| formula | space group | case | theory | remark | result |
|---|---|---|---|---|---|
| Se2SrTe | Pm | - | HSE06 with spin–orbit coupling | - | intrinsic S(600 K) along the σ_max axis -297 μV/K; intrinsic S(900 K) along the σ_max axis -255 μV/K; intrinsic thermopower along the second most conductive direction at 600 K -218 μV/K; intrinsic thermopower along the second most conductive direction at 900 K -222 μV/K; thermopower S at 600 K (undoped, direction of third-highest electrical conductivity) -201 μV/K; thermopower S at 900 K (undoped, direction of third-highest electrical conductivity) -67 μV/K |
| Al3Ge2O14SbSr3 | P321 | 600 K | r²SCAN | - | κL,a 1.4 W/(m·K); lattice contribution to the b-axis thermal conductivity 1.4 W/(m·K); LTC along the c-axis 1.8 W/(m·K) |
| Ag2KPS4 | I-42m | - | r²SCAN | - | maximum e33 over all directions 0.10 C/m²; maximum longitudinal piezoelectric strain coefficient 2.5 pC/N; maximum shear piezoelectric charge constant 4.8 pC/N; magnitude of the hydrostatic piezoelectric coefficient dh 0.0 pC/N; maximum longitudinal piezoelectric voltage coefficient g33* 30.1 mV m/N; highest thickness coupling coefficient k_t² 0.2 % |
| La3CoGaS7 | P63 | - | r²SCAN | - | net magnetization 0.00 μB per atom |
| KYb3F10 | Fm-3m | at 300 K | r²SCAN | - | wavenumber below which vibrational modes carry 50% of the heat current 49 cm^-1; wavenumber below which vibrational modes carry 90% of the heat current 126 cm^-1 |
| Al2Fe3Si4 | Cmcm | 600 K | r²SCAN | - | median mean free path of heat-carrying phonons 9.8 nm; median vg (heat carriers) 4.2 km/s; τ_median of heat-conducting phonons 2.3 ps |
| Bi4Te5S | Cm | - | r²SCAN+rVV10 and r²SCAN | signs depend on the cell's orientation | e31 -0.09 C/m²; e32 0.25 C/m²; e33 -0.15 C/m²; e35 -0.17 C/m² |
| double perovskite Ba2NaO6Re | - | - | r²SCAN | has imaginary modes | optical dielectric constant 4.07; RI 2.02; birefringence Δn 0.000; electronic zero-frequency reflectivity R(0) 0.114; αe 17.2 Å³ per formula unit; highest polar LO phonon frequency 749 cm^-1 |
| 4H-SiC | P63mc | at 600 K | r²SCAN | - | κph 140 W/(m·K); phonon thermal conductivity of the isotopically pure crystal 150 W/(m·K); lattice thermal conductivity κL for 100 nm grains 63 W/(m·K); lattice contribution to the thermal diffusivity 43 mm²/s; CV per unit volume 3.33 MJ/(m³ K); heat-capacity-weighted anharmonic linewidth (% of frequency) 0.36 |
| CrLaO6Se | P-31c | - | r²SCAN+U | - | root-mean-square displacement of oxygen along the c axis at 298 K 0.088 Å; rms displacement of O perpendicular to c at 298 K 0.083 Å |
| Mg2FeSbO6 | R3 | at 600 K | r²SCAN+U | - | κL,a 5.5 W/(m·K); lattice contribution to the b-axis thermal conductivity 5.5 W/(m·K); LTC along the c-axis 5.8 W/(m·K) |
| AgAsO4Zn | I-4 | - | r²SCAN | - | pressure coefficient dω/dp of the highest optical phonon 1.4 cm-1/GPa; γi of the highest-frequency mode 0.07; minimum mode Grüneisen parameter γ_min (ω ≥ 50 cm-1) -1.77; K 39 GPa |